DFT results

compound  symmetry  system  functional  remark  result
SnGeSi2O8  P2/m  V_O^0 (next to 2 Si), 48 atoms per supercell  DFT-r2SCAN  -  greatest distance moved by any host atom 0.855 angstrom
ordered Ba0.5Sr0.5  -  thin film exposing the (001) face, ca. 10 Å thick  DFT-r2SCAN  -  DOS near E_F (about ±0.2 eV) 1.385 states/eV per atom
LaNi2SnP  P4/nmm  (100) surface, 4.3 Å film  HSEsol  -  E_vac − E_F 4.0 eV
zirconium tin selenide Zr4SnSe10  C2/m  2D sheet, 1-layer-thick film  HSE06+D3  -  computed direct band gap 1.374 eV
Nb2TiSnS4Se4  C2/m  -  DFT-r2SCAN  doubtful: it includes the strain energy of another functional's geometry  enthalpy of mixing ΔH_mix from the P-3m1 end members NbSnS2Se2 and NbTiS2Se2 23.31 meV atom⁻¹
intermetallic IrPdZnSn  I-4m2  -  DFT-PBEsol  -  min. optical phonon freq. at Γ (imag. as negative) 58.81 cm^-1
ordered Hf0.75Zr0.25Se3  Cm  -  r2SCAN+D3(BJ)  -  V/N 24 Å³ per atom
intermetallic LaPtGa2Al(100) slab  Imm2  17.0-Å-thick slab  DFT-r2SCAN  -  surface formation energy 1.3 J/m²
TaVMn2Ir2Al2  P-4m2  neutral Mn-on-Ta antisite, 32-atom cell, from the pure elements  r2SCAN+rVV10  doubtful: it includes the strain energy of another functional's geometry  defect formation enthalpy ΔH_f 1.8 eV
In2GaAs2Sb  P1  neutral As vacancy (site 3 of 4), 36-atom cell  DFT-r2SCAN  -  mean outward NN displacement Δr around the defect -0.252 angstrom; greatest distance moved by any host atom 0.847 angstrom
indium gallium aluminum antimonide InGa2Al2Sb5  Cm  Si_Ga (site 1 of 2), 1 out of 6  DFT-r2SCAN  doubtful  substitution energy E_sub 1.5 eV
NbSnS2Se2  C2/m  2D sheet, 2 ML  rev-vdW-DF2  -  cleavage energy 0.3 J/m²
MgCdSSe  Pmn21  (100) surface, 6.2 Å film  DFT-r2SCAN  -  E_vac − E_CBM 3.4 eV
K2H2Co3V2O10  C2/m  N_O (site 4 of 4), 1 out of 20  DFT-r2SCAN  -  DOS near E_F (about ±0.4 eV) 0.131 states/eV per atom; spin polarization P close to the Fermi level -94.56 %; total spin magnetic moment of the cell 19 μ_B; maximum local spin moment 2.734 μ_B
lithium barium indium chloride LiBaInCl6  P312  O_i^0, 27 atoms per supercell  DFT-HSE06  -  computed largest energy gap near the Fermi level 4.614 eV; computed gap between the highest occupied and lowest unoccupied levels 4.614 eV
magnesium yttrium silicide Mg2YSi2  P2/m  As_Si, 1 out of 12  PET-MAD-S 1.6 (machine-learned potential)  -  substitution energy E_sub -0.7 eV
lutetium ruthenium germanide Lu4Ru7Ge6  Im-3m  -  HISS  -  DOS near E_F (about ±0.4 eV) 0.478 states/eV per atom
barium iron bismuth oxide Ba3FeBi2O9  P-3m1  V_O^0 (next to 1 Fe), 30-atom cell, chemical potentials of the pure elements  DFT-PBEsol  -  defect formation enthalpy ΔH_f 1.2 eV
potassium bismuth oxide KBiO2  C2/c  (100) face, 6.4-Å-thick slab  DFT-HSE06  -  computed direct band gap 3.386 eV
Ru2Rh3Pt4  C2/m  -  DFT-HSE06  doubtful: it includes the strain energy of another functional's geometry  E_form 0.0 eV atom⁻¹
intermetallic Sr3Pt4Al4  I-42m  Zn_Al, 1 out of 12  DFT-r2SCAN  -  substitution energy E_sub 0.7 eV
titanium nitride Ti4N  Pm-3m  -  HSEsol  -  DOS near E_F (about ±0.4 eV) 0.726 states/eV per atom
trigonal BaSi2  P-3m1  -  SCAN  -  DOS near E_F (about ±0.4 eV) 0.278 states/eV per atom
Bi2Se3O10  C2/c  As substituting for O (site 4 of 5), 1 in 20  DFT-HSE06  doubtful: the result may have an error that comes from the set-up or the analysis  maximum local spin moment 0.197 μ_B